First-principles data

When Np2MgCaO8 (Cmmm, #65) is calculated with r2SCAN+U, the average Bader charge of Ca is 1.62 e, the average Bader charge of Mg is 1.78 e, the average Bader charge of Np is 2.85 e and the average Bader charge of O is -1.14 e. We ran r2SCAN+rVV10 on Cs2RbSb2Cl9 (P-3m1) and found that its average Bader charge of Cs is 0.88 e, its average Bader charge of Rb is 0.90 e, its average Bader charge of Sb is 1.67 e and its average Bader charge of Cl is -0.67 e. We ran r2SCAN+rVV10 on CeLaSe3 (Pnma, #62) and found that its average Bader charge of La is 1.83 e, its average Bader charge of Ce is 1.80 e and its average Bader charge of Se is -1.21 e. When CrMo7 (R-3m, #166) is calculated with r²SCAN, the average Bader charge of Mo is -0.04 e and the average Bader charge of Cr is 0.30 e. We ran r²SCAN on PdCa2Si2 (C2/m, #12) and found that its average Bader charge of Ca is 1.36 e, its average Bader charge of Pd is -1.01 e and its average Bader charge of Si is -0.85 e. We ran r2SCAN+U on GaCuCsF6 (Imma, #74) and found that its average Bader charge of Cs is 0.95 e, its average Bader charge of Cu is 1.48 e, its average Bader charge of Ga is 2.21 e and its average Bader charge of F is -0.77 e. We ran r²SCAN on YScAl (P-62m) and found that its average Bader charge of Y is 1.33 e, its average Bader charge of Sc is 1.15 e and its average Bader charge of Al is -2.48 e. We ran r²SCAN on Ni6SiB2 (Immm) and found that its average Bader charge of Ni is -0.01 e, its average Bader charge of Si is 0.54 e and its average Bader charge of B is -0.25 e. We ran r2SCAN+rVV10 on PbBa5P2 (I4/mcm, #140) and found that its average Bader charge of Ba is 1.17 e, its average Bader charge of Pb is -2.17 e and its average Bader charge of P is -1.85 e. When PtRu5Sc6 (Cmmm, #65) is calculated with r²SCAN, the average Bader charge of Sc is 1.51 e, the average Bader charge of Ru is -1.45 e and the average Bader charge of Pt is -1.82 e. We ran r²SCAN on Ba4InBi (C2/c) and found that its average Bader charge of Ba is 0.97 e, its average Bader charge of In is -1.91 e and its average Bader charge of Bi is -1.98 e. We ran r²SCAN on ZrGeTe (P4/nmm, #129) and found that its average Bader charge of Zr is 1.62 e, its average Bader charge of Ge is -0.65 e and its average Bader charge of Te is -0.96 e. When SnAu6Cu (P4/mmm, #123) is calculated with r²SCAN, the average Bader charge of Cu is 0.42 e, the average Bader charge of Au is -0.21 e and the average Bader charge of Sn is 0.82 e. When Pd4LaSrSi4 (P4/mmm, #123) is calculated with r²SCAN, the average Bader charge of Sr is 1.39 e, the average Bader charge of La is 1.59 e, the average Bader charge of Pd is -0.75 e and the average Bader charge of Si is 0.01 e. We ran r²SCAN on ordered Zr2Ga0.5Al0.5C (P-6m2, #187) and found that its average Bader charge of Zr is 1.61 e, its average Bader charge of Ga is -1.09 e, its average Bader charge of Al is -0.96 e and its average Bader charge of C is -2.20 e. When PuY3K4Se8 (R-3m, #166) is calculated with r2SCAN+rVV10, the average Bader charge of K is 0.80 e, the average Bader charge of Y is 1.98 e, the average Bader charge of Pu is 1.74 e and the average Bader charge of Se is -1.36 e. When GaTi2C MAX phase is calculated with r²SCAN, the average Bader charge of Ti is 1.52 e, the average Bader charge of Ga is -0.96 e and the average Bader charge of C is -2.07 e. When Au4Ag5Pt (P4/mmm, #123) is calculated with r²SCAN, the average Bader charge of Pt is -0.31 e, the average Bader charge of Ag is 0.23 e and the average Bader charge of Au is -0.21 e. When Bi3Te4O10Cl5 (C2/m) is calculated with r2SCAN+rVV10, the average Bader charge of Bi is 2.02 e, the average Bader charge of Te is 2.41 e, the average Bader charge of Cl is -0.69 e and the average Bader charge of O is -1.22 e. We ran r2SCAN+rVV10 on U2AuSb4 (P-4m2) and found that its average Bader charge of U is 1.52 e, its average Bader charge of Au is -0.96 e and its average Bader charge of Sb is -0.52 e. We ran r²SCAN on Sc3Au2Al4 (C2/m) and found that its average Bader charge of Sc is 1.52 e, its average Bader charge of Au is -2.73 e and its average Bader charge of Al is 0.23 e. We ran r2SCAN+rVV10 on Sn2CuBaSe4 (Cmcm, #63) and found that its average Bader charge of Ba is 1.44 e, its average Bader charge of Cu is 0.37 e, its average Bader charge of Sn is 1.04 e and its average Bader charge of Se is -0.97 e. We ran r2SCAN+U on PuCl3 (P63/m) and found that its average Bader charge of Pu is 2.10 e and its average Bader charge of Cl is -0.70 e. We ran r²SCAN on CuCaBaGe2Si (Fmmm, #69) and found that its average Bader charge of Ba is 1.22 e, its average Bader charge of Ca is 1.44 e, its average Bader charge of Cu is -0.44 e, its average Bader charge of Ge is -0.85 e and its average Bader charge of Si is -0.52 e. When ZnFeMn2 (P4mm, #99) is calculated with r²SCAN, the average Bader charge of Mn is 0.16 e, the average Bader charge of Fe is -0.06 e and the average Bader charge of Zn is -0.27 e. When Rh3NbTi4 (P4/mmm, #123) is calculated with r²SCAN, the average Bader charge of Ti is 1.28 e, the average Bader charge of Nb is -0.64 e and the average Bader charge of Rh is -1.49 e. We ran r²SCAN on InCu2Ca2 (Immm, #71) and found that its average Bader charge of Ca is 1.33 e, its average Bader charge of Cu is -0.84 e and its average Bader charge of In is -0.99 e. We ran r2SCAN+U on VSb3P4O16 (Pm, #6) and found that its average Bader charge of V is 2.06 e, its average Bader charge of Sb is 2.14 e, its average Bader charge of P is 3.87 e and its average Bader charge of O is -1.50 e. When In3GaP4 (P-43m) is calculated with r²SCAN, the average Bader charge of In is 0.96 e, the average Bader charge of Ga is 0.93 e and the average Bader charge of P is -0.95 e. We ran r²SCAN on Zr2AuB2 (Cmmm) and found that its average Bader charge of Zr is 1.65 e, its average Bader charge of Au is -1.25 e and its average Bader charge of B is -1.03 e. When Ni4CeSi (Cmmm, #65) is calculated with r²SCAN, the average Bader charge of Ce is 1.45 e, the average Bader charge of Ni is -0.37 e and the average Bader charge of Si is 0.02 e. We ran r2SCAN+rVV10 on CdBiSe2Cl (C2/m, #12) and found that its average Bader charge of Bi is 1.21 e, its average Bader charge of Cd is 0.99 e, its average Bader charge of Se is -0.75 e and its average Bader charge of Cl is -0.70 e.